Compound  System  Method  Remark  Initial-state O 1s core-level binding energy shift relative to the O average in the defect-free film [eV]  ΔE_B(O 1s, initial state) with respect to the same site in the defect-free cell [eV]
a-InGaZnO4 obtained at a quenching rate of 270 K ps⁻¹  O atom (neighbours Ga at 1.82 Å (which has 4 O), In at 2.10 Å (5 O), In at 2.25 Å (6 O); 2.72 Å from the defect) at interstitial H (charge -1; as H on metal; nearest metals In at 1.8 Å, In at 1.9 Å, In at 2.6 Å, Zn at 3.2 Å and In at 3.6 Å)  DFT-r2SCAN  not checked against measurements; a learned potential made the glass; usually not the lowest form at this charge; without the cell's charged background, about 0.2 eV higher per unit of positive charge; with the core hole its sign may differ  -0.12  -0.35
In-Ga-Zn oxide (amorphous, 4:2:3 metal atomic ratio)  O atom (bonded to 3 In and 1 Ga; 2.64 Å from the defect) at an O vacancy (charge 0; the missing O was bonded to 3 In and 1 Zn; nearest metals Zn at 1.8 Å, In at 2.1 Å, In at 2.6 Å, In at 2.7 Å and Ga at 3.1 Å)  DFT-r2SCAN  not checked against measurements; a learned potential made the glass; with the core hole its sign may differ  0.08  0.14